Calculated properties

r2SCAN + transition-state theory predicts that an O vacancy in amorphous InGaZnO4 of low density (5.53 g/cm³) (168-atom sample no. 8) (remark: a learned potential made the glass; not checked against measurements) has an activation energy for defect diffusion (charge +2, 100–400 °C) of 1.23 eV and a common logarithm of the pre-exponential diffusion constant D₀ in cm² s⁻¹, charge state +2, 100 to 400 °C of -2.0.